Simulation summary

formula & system & theory & remark & result \\
\hline
clean cobalt (0001) surface & reaction [C2H3O2]* + Ru(tmm)(CO)3 → [C2H3O2]Ru(tmm)(CO)2* + CO (Ru(tmm)(CO)3 = tricarbonyl(trimethylenemethane)ruthenium) at a full inhibitor layer of acetic acid (bound by AcOH → C2H3O2* + ½ H2; 6.8 per nm²), 1.47 nm² surface unit cell & rev-vdW-DF2//r2SCAN+rVV10 & not checked against measurements; from a constrained structure, not a true saddle & E$_{TS}$ relative to the separated reactants 1.77 eV; activation energy E$_{a}$ referenced to the adsorbed state 2.19 eV \\
hydrogenated amorphous silicon nitride (a-SiN:H, 20 at.% H, Si$_{44}$N$_{62}$H$_{26}$ supercell) & reaction Si-H + HBr → Si-Br + H2 of one molecule with one Si-H bond, r(Si–H) = 1.48 Å, one bond selected for low E$_{product}$, attacked Si CN = 1 (H) + 3 (N), leaving H CN = 1 (Si) & rev-vdW-DF2 on r2SCAN+rVV10 geometries & barely checked against measurements; the glass is a bond-switching model; probably about 0.2 eV too low, to judge by coupled cluster on molecules & E$_{TS}$ (vs. free gas + empty glass) 0.88 eV; E$_{a}$ (from the molecule's lowest state next to the bond) 1.62 eV \\
a-Si$_{3}$N$_{4}$ with an areal density of 4.3 per nm² for NH$_{2}$ and 4.3 per nm² for NH & reaction N-H* + MoCl5 → N-MoCl4* + HCl at a full inhibitor layer of octylphosphonic acid (bound by OctPO3H2 + NH2* → PC8H18O3* + NH3; 4.3 per nm²), less one molecule per cell,, 1.16 nm² surface unit cell & rev-vdW-DF2//r2SCAN+rVV10 & not checked against measurements; a higher saddle may lie on the way; from a constrained structure, not a true saddle; its edge-sharing tetrahedra may be unusually reactive; one patch of a glass that a learned potential made; the reference layer relaxed to a lower form; the slab has a lower form & E$_{TS}$ relative to the separated reactants 3.05 eV; activation energy E$_{a}$ referenced to the adsorbed state 3.51 eV; ΔE‡ shift of the TS level by the inhibitor (inhibited − uninhibited, best site on each) 3.89 eV \\
amorphous SiO2 with 4.1 OH per nm² & reaction O-H* + Ru(PhEt)(Et-chd) → O-Ru(PhEt)(Et-chd·H)* (Ru(PhEt)(Et-chd) = (1-ethyl-1,4-cyclohexadiene)(ethylbenzene)ruthenium) at a full inhibitor layer of butylphosphonic acid (bound by BuPO3H2 + OH* → PC4H10O3* + H2O; 3.4 per nm²), less one molecule per cell,, 1.45 nm² cell & r2SCAN+rVV10 & not checked against measurements; a spectator ligand has slipped on or left its metal; an unconfirmed saddle; one patch of a glass that a learned potential made; the slab has a lower form & E$_{TS}$ relative to the separated reactants 0.82 eV; activation energy E$_{a}$ referenced to the adsorbed state 1.76 eV; ΔE‡ shift of the TS level by the inhibitor (inhibited − uninhibited, best site on each) 1.62 eV \\